Simulation summary

hexagonal Co3W3GeSi2 in P-62m
functional: revTPSS
density of states within about 0.2 eV of the Fermi energy: 0.970 states/eV per atom

AgIn in P4/mmm, +2% biaxial strain in the (110) plane
functional: PBEsol
density of states within about 0.2 eV of the Fermi energy: 0.334 states/eV per atom
mean Fermi velocity ⟨vF⟩: 12.35 10⁵ m/s
strain energy per atom: 3.565 meV per atom
average of the two in-plane principal stresses (tension taken as positive): 1.564 GPa

monoclinic RhRu in C2, at p = 16 GPa
functional: AM05
density of states within about 0.2 eV of the Fermi energy: 0.845 states/eV per atom

trigonal TaSiC2 in P3m1, -1.5% (0001) biaxial strain
functional: r2SCAN
density of states within about 0.2 eV of the Fermi energy: 0.206 states/eV per atom

orthorhombic Al4Cu3Ni in Pmmm, uniaxial [100] strain of +2.4%
functional: PBE
remark: doubtful: the k-mesh, or the interpolation on it, may be too coarse
density of states within about 0.2 eV of the Fermi energy: 0.207 states/eV per atom

orthorhombic NiPtV in Imm2, uniaxial [100] strain of +1%
functional: SCAN
density of states within about 0.2 eV of the Fermi energy: 0.741 states/eV per atom
mean Fermi velocity ⟨vF⟩: 3.684 10⁵ m/s

cubic NbP in Fm-3m
functional: PBE
remark: doubtful
density of states within about 0.2 eV of the Fermi energy: 0.744 states/eV per atom
mean Fermi velocity ⟨vF⟩: 6.832 10⁵ m/s

hexagonal Sn2NiAu in P-6m2
functional: AM05
density of states within about 0.2 eV of the Fermi energy: 0.397 states/eV per atom

orthorhombic ordered Sn0.5Ge0.25Si0.25 in Pmm2
functional: LDA
remark: doubtful
density of states within about 0.2 eV of the Fermi energy: 0.070 states/eV per atom

rhombohedral ZnCu3Mg2 in R-3m
functional: LDA
density of states within about 0.2 eV of the Fermi energy: 0.398 states/eV per atom

cubic SnCuAg2 in Fm-3m
functional: r2SCAN
density of states within about 0.2 eV of the Fermi energy: 0.217 states/eV per atom
mean Fermi velocity ⟨vF⟩: 12.13 10⁵ m/s

monoclinic Al6AuPtLa2 in Cm, at p = 1 GPa
functional: PBEsol
remark: doubtful
density of states within about 0.2 eV of the Fermi energy: 0.366 states/eV per atom

tetragonal TiW4N5 in I4/m, at p = 3 GPa
functional: PBE
density of states within about 0.2 eV of the Fermi energy: 0.484 states/eV per atom

Ru3Sb4 in C2/m, +1.5% uniaxial strain along [010]
functional: PBEsol
density of states within about 0.2 eV of the Fermi energy: 0.583 states/eV per atom
strain energy per atom: 1.541 meV per atom
uniaxial normal stress (compression negative): 1.718 GPa

monoclinic NiPd2PtSi4 in Pm
functional: AM05
density of states within about 0.2 eV of the Fermi energy: 0.263 states/eV per atom

tetragonal Ni2B in I4/mcm, -2% (100) biaxial strain
functional: PBE
density of states within about 0.2 eV of the Fermi energy: 0.637 states/eV per atom
strain energy per atom: 8.538 meV per atom

orthorhombic NiCoFe2 in Pmmm, +1% axial strain along [010] at fixed cross-section
functional: LDA
density of states within about 0.2 eV of the Fermi energy: 1.654 states/eV per atom
mean Fermi velocity ⟨vF⟩: 1.976 10⁵ m/s
spin polarisation in the vicinity of the Fermi level: 35.96 %
highest spin magnetic moment among all atomic sites: 1.750 Bohr magnetons

SnPbGe2 in P-4m2
functional: LDA
density of states within about 0.2 eV of the Fermi energy: 0.118 states/eV per atom

fluorite-type CoSi2 in Fm-3m, -0.8% biaxial strain in the (001) plane
functional: WC
density of states within about 0.2 eV of the Fermi energy: 0.338 states/eV per atom
mean Fermi velocity ⟨vF⟩: 7.531 10⁵ m/s

Ga in Cmce, -2% uniaxial strain along [010]
functional: PW91
density of states within about 0.2 eV of the Fermi energy: 0.235 states/eV per atom
mean Fermi velocity ⟨vF⟩: 7.702 10⁵ m/s

VSeTe, 2D form
functional: PBE
density of states within about 0.2 eV of the Fermi energy: 0.548 states/eV per atom
spin polarisation in the vicinity of the Fermi level: -53.50 %
highest spin magnetic moment among all atomic sites: 0.775 Bohr magnetons

rhombohedral AlB4P5 in R3m
functional: PBEsol
density of states within about 0.2 eV of the Fermi energy: 0.101 states/eV per atom

V2O5 in I4/mmm
functional: r2SCAN
density of states within about 0.2 eV of the Fermi energy: 0.271 states/eV per atom

tetragonal NiPtCoFe3 in P4mm
functional: PBE
density of states within about 0.2 eV of the Fermi energy: 0.933 states/eV per atom
spin polarisation in the vicinity of the Fermi level: -66.42 %
highest spin magnetic moment among all atomic sites: 2.861 Bohr magnetons